r2SCAN run on (10-12) LaPdSb surface (P63/mmc, no. 194) finished: γ_surf = 0.86 J m-2
the study of adsorption in BEEF-vdW (on RPBE's structures) run on (12-31) Zr2Ni12P7 surface (P-6, no. 174), slab: large finished: σ_BEEF-vdW(ΔE_ads(F)) = 0.21 eV
RPBE run on (001) Zr2CoNi surface (Amm2, no. 38) finished: hydrogen adsorption energy calculated with the RPBE functional = -0.803 eV
r²SCAN+rVV10 run on Sr2Ta5O9 (P4/mmm, no. 123) finished: E_form = -2.87 eV/atom
r2SCAN run on SrAu11Ga (C2/m, no. 12) finished: volume = 19.2 Å3/atom
r2SCAN run on GdPd (Cmcm, no. 63) finished: E_form = -0.85 eV/atom [measured: formation enthalpy = -165 kJ/mol (298 K, high temperature calorimetry)]
r²SCAN+rVV10 run on (102) Ga4GeSb2Te surface (I-4, no. 82), against: water finished: semilocal IP = 4.68 eV, semilocal EA = 3.97 eV
r²SCAN+D4 run on CuNb4Te2Se6 (C2/m) finished: calculated energy band gap = 0.00 eV
r²SCAN+rVV10 run on (110) SrYPd2 surface (P4/mmm, no. 123) finished: vacuum work function = 2.87 eV
DD-r²SCANH with spin-orbit coupling run on YInS2 (R-3m) finished: calculated energy band gap = 1.79 eV
HSE06 run on O3-NaScO2 (R-3m, no. 166) finished: calculated energy band gap = 5.83 eV
r²SCAN+rVV10 run on K4ZrSe4 (P42/nmc, no. 137) finished: contribution of {001} to the surface area of the equilibrium crystal shape (ECS) = 1.5 %
r2SCAN run on CaPd6As4 (P-6m2, no. 187) finished: volume = 16.9 Å3/atom
r²SCAN+rVV10 run on Ge2Te3 (P-1, no. 2) finished: volume = 35.3 Å3/atom
r2SCAN run on (001) NiPt3Si4 surface (P21/m, no. 11), spin-unpolarized finished: γ_surf = 1.38 J m-2
r2SCAN run on Ti6GaC4 (Pmmn, no. 59) finished: net spin moment = 0.00 μ_B/atom